{"formula": "tungsten iron boride W2FeB2", "sg": "Immm", "xc": "DFT-PBEsol", "density of states within about 0.2 eV of the Fermi level [states/eV per atom]": 0.569}
{"formula": "HfSTe", "sg": "P6_3mc", "xc": "DFT-PBE", "remark": "doubtful", "density of states within about 0.2 eV of the Fermi level [states/eV per atom]": 0.282}
{"formula": "PdNiSi", "sg": "P-62m", "case": "(10-10) surface, 10.6 Å film", "xc": "DFT-r2SCAN", "density of states within about 0.2 eV of the Fermi level [states/eV per atom]": 0.311}
{"formula": "1T-cobalt ditelluride", "case": "2D sheet, 2 layers", "xc": "vdW-DF-C09", "density of states within about 0.2 eV of the Fermi level [states/eV per atom]": 0.661}
{"formula": "intermetallic Cu2Zn", "sg": "C2/m", "case": "(100) surface plane, 15.7 Å film", "xc": "DFT-PBE", "density of states within about 0.2 eV of the Fermi level [states/eV per atom]": 0.319}
{"formula": "Ti2CN", "sg": "C2/m", "case": "(010) surface plane, 6.0 Å film", "xc": "DFT-PBEsol", "remark": "doubtful", "density of states within about 0.2 eV of the Fermi level [states/eV per atom]": 0.504}
{"formula": "VGeSi", "sg": "F222", "case": "(110) surface plane, 8.2 Å film", "xc": "DFT-PBE", "density of states within about 0.2 eV of the Fermi level [states/eV per atom]": 0.827}
{"formula": "intermetallic FeCo2", "case": "film with its surfaces parallel to the (0001) planes, about 12 Å thick ({111} on the underlying cubic axes), with Pt for the outermost Co", "xc": "RPBE", "density of states within about 0.2 eV of the Fermi level [states/eV per atom]": 0.768, "spin polarisation near the Fermi level [%]": -55.26, "largest spin moment on one atom [μB]": 2.734}
{"formula": "orthorhombic chromium monoboride", "case": "(001) surface plane, 4.4 Å film", "xc": "DFT-PBEsol", "remark": "doubtful", "density of states within about 0.2 eV of the Fermi level [states/eV per atom]": 1.253}
{"formula": "tetragonal rutile vanadium(IV) oxide", "case": "(100) surface plane, 9.2 Å film", "xc": "DFT-PBE", "density of states within about 0.2 eV of the Fermi level [states/eV per atom]": 0.406, "spin polarisation near the Fermi level [%]": 98.80, "largest spin moment on one atom [μB]": 1.349}
{"formula": "tungsten mononitride (WN)", "case": "film with its surfaces parallel to the (11-20) planes, about 7 Å thick, with Ta for the outermost W", "xc": "revPBE", "density of states within about 0.2 eV of the Fermi level [states/eV per atom]": 0.486}
{"formula": "Hf2VSe6", "sg": "C2/m", "xc": "PBE+D3(BJ)", "density of states within about 0.2 eV of the Fermi level [states/eV per atom]": 0.484, "spin polarisation near the Fermi level [%]": 76.13, "largest spin moment on one atom [μB]": 1.215}
{"formula": "intermetallic RuNi", "case": "film with its surfaces parallel to the (110) planes, about 9 Å thick ({100} on the underlying cubic axes), with Al for the outermost Ru", "xc": "DFT-PBE", "density of states within about 0.2 eV of the Fermi level [states/eV per atom]": 1.030}
{"formula": "ZrTiGe2", "sg": "Amm2", "case": "(010) surface, 3.9 Å film", "xc": "DFT-PBEsol", "density of states within about 0.2 eV of the Fermi level [states/eV per atom]": 1.250}
{"formula": "half-Heusler LuPtBi", "sg": "F-43m", "case": "(110) surface, 7.1 Å film", "xc": "DFT-PBE", "density of states within about 0.2 eV of the Fermi level [states/eV per atom]": 0.309}
{"formula": "PTaC2", "sg": "P3m1", "case": "2D sheet, 1 layer", "xc": "DFT (LDA)", "density of states within about 0.2 eV of the Fermi level [states/eV per atom]": 0.268}
{"formula": "intermetallic RuNiAl2", "sg": "P4/mmm", "case": "(110) surface plane, 6.3 Å film", "xc": "DFT-r2SCAN", "density of states within about 0.2 eV of the Fermi level [states/eV per atom]": 0.431}
{"formula": "WC-type vanadium mononitride", "sg": "P-6m2", "case": "(11-20) surface plane, 5.4 Å film", "xc": "DFT-PBEsol", "density of states within about 0.2 eV of the Fermi level [states/eV per atom]": 0.765}
{"formula": "intermetallic Li3Ag", "sg": "Fm-3m", "case": "(110) surface plane, 4.5 Å film", "xc": "AM05", "remark": "doubtful", "density of states within about 0.2 eV of the Fermi level [states/eV per atom]": 0.392}
{"formula": "CoNiGeSi", "sg": "Pmc2_1", "case": "(010) surface plane, 5.7 Å film", "xc": "DFT-PBE", "density of states within about 0.2 eV of the Fermi level [states/eV per atom]": 0.440}
{"formula": "iridium rhodium zinc germanide IrRhZnGe", "sg": "F-43m", "case": "(110) surface plane, 4.3 Å film", "xc": "DFT-PBE", "density of states within about 0.2 eV of the Fermi level [states/eV per atom]": 0.674}
{"formula": "intermetallic RuIr", "sg": "P-6m2", "case": "(11-20) surface plane, 9.5 Å film", "xc": "PW91", "density of states within about 0.2 eV of the Fermi level [states/eV per atom]": 1.379}
{"formula": "nickel copper oxide NiCuO4", "sg": "Imma", "case": "(110) surface plane, 6.0 Å film", "xc": "DFT-PBEsol", "density of states within about 0.2 eV of the Fermi level [states/eV per atom]": 0.503, "spin polarisation near the Fermi level [%]": -70.51, "largest spin moment on one atom [μB]": 0.354}
{"formula": "intermetallic WMo", "case": "film with its surfaces parallel to the (001) planes, about 9 Å thick ({110} on the underlying cubic axes), with Nb for the outermost Mo", "xc": "DFT-r2SCAN", "density of states within about 0.2 eV of the Fermi level [states/eV per atom]": 0.664}